Computed values

At the transition-state theory on optB88-vdW//r2SCAN+rVV10 level, the reaction N-H* + HfCpCl3 → N-Hf(C5H5)Cl2* + HCl (HfCpCl3 = trichloro(cyclopentadienyl)hafnium) on amorphous Si₃N₄ film surface with NH₂ and NH site densities of 4.3 and 4.3 nm⁻², respectively (at a gas pressure of 10 Pa, in a 1.16 nm² simulation cell) (remark: not checked against measurements; its edge-sharing tetrahedra may be unusually reactive; one patch of a glass that a learned potential made; the adsorbed by-product has given its proton to another atom; the slab has a lower form) shows an Arrhenius activation energy for desorption of the gaseous product at 250 °C of 0.47 eV and a log10 of the desorption rate constant of the gaseous product in s⁻¹ at 250 °C of 12.1.
According to transition-state theory on ωB97M-V//r2SCAN+rVV10, the reaction [C6H4N3]* + Hf(NMe2)4 → NMe2* + [C6H4N3]Hf(NMe2)3 (Hf(NMe2)4 = tetrakis(dimethylamido)hafnium) at a full inhibitor layer of benzotriazole (bound by benzotriazole + OH* → C6H4N3* + H2O; 2.1 per nm²), less one molecule per cell, on amorphous SiO₂ with 4.1 OH/nm² (at a gas pressure of 10 Pa, in a 1.45 nm² simulation cell) (remark: not checked against measurements; one patch of a glass that a learned potential made; the reference layer relaxed to a lower form; the slab has a lower form; with estimated vibrations) has an Arrhenius activation energy for desorption of the gaseous product at 250 °C of 1.42 eV and a log10 of the desorption rate constant of the gaseous product in s⁻¹ at 250 °C of 6.0.